compound & space group & method & density [g/cm³] & ⟨d_NN⟩ [angstrom] & unit-cell parameter a [angstrom] & b [angstrom] & c-axis lattice parameter [angstrom] & conventional unit-cell parameter β [°] \\
\hline
monoclinic Zr2P3I3 & #6 & r²SCAN+D3(BJ) & 5.087 & 2.634 & 5.939 & 3.865 & 9.391 & 96.48 \\